DFT results

PET-OMAD-S (machine-learned potential) run on potassium silver tantalum sulfide KAg₂TaS₄ in I4̄2m, no. 121 (remark: doubtful: it relaxed to a cell whose proportions differ from the given one's by over 8%; without LO-TO splitting) finished: maximum zone-center phonon frequency (no LO-TO splitting) = 421 1/cm
optB86b-vdW run on Ca2SbPSe6 in Fm-3m finished: N(E) within ~0.2 eV of EF = 0.664 states/eV per atom
PBEsol run on magnesium cadmium tin oxide MgCdSn₂O₄ in P3m1, no. 156 finished: crystallographic density Dx = 5.610 g/cm³, ⟨dNN⟩ = 2.145 angstrom, a-axis length = 3.435 angstrom, length of lattice vector c = 12.69 angstrom, average nearest-neighbor distance at the 4-coordinate Sn site = 2.322 angstrom
PBE run on vanadium cobalt arsenide V₄CoAs in P4/mcc, no. 124 finished: average volume per atom = 13.5 Å³ per atom
PET-OMAD-S (machine-learned potential) run on BiSbTe₃ in C2/m, no. 12 (remark: doubtful: it includes the strain energy of another functional's geometry) finished: formation enthalpy = -0.12 eV/atom
PBE run on lutetium scandium nitride LuSc₂N₃ in Immm, no. 71, +0.8% uniaxial strain along [001] finished: longest center-to-vertex distance in the N coordination polyhedron = 2.348 angstrom, mean strain normal to the load axis = -0.143 %
PET-OMAD-S (machine-learned potential) run on Hf₃N₈Si₃ in P6̄, no. 174 finished: average volume per atom = 13.4 Å³ per atom
HSE06 run on Ge₂S₂Sc₂Te₃ in Cm, no. 8 finished: calculated minimum direct energy gap = 1.310 eV
PBE run on Ni3Sn2Sb2 in Cm, +1% biaxial strain in the (001) plane finished: N(E) within ~0.2 eV of EF = 0.421 states/eV per atom
PET-OMAD-S (machine-learned potential) run on HfPd2 in I4/mmm, +0.8% biaxial strain in the (001) plane finished: average volume per atom = 16.6 Å³ per atom
MACE-MPA-0 (machine-learned potential) run on cadmium tin nitride (CdSnN₂) in R3m, no. 160 finished: Hill shear modulus = 37.48 GPa, Young's modulus (Voigt–Reuss–Hill average) = 102.0 GPa, second-order elastic constant C11 = 180.2 GPa, second-order elastic constant C12 = 97.33 GPa, second-order elastic constant C13 = 82.27 GPa, second-order elastic constant C33 = 211.2 GPa
MACE-MPA-0 (machine-learned potential) run on C₂Hf₅N₃ in C2/m, no. 12, -4.5% biaxial strain in the (001) plane finished: strain energy = 102.0 meV atom⁻¹, average in-plane normal stress (+ tensile, − compressive) = -33.28 GPa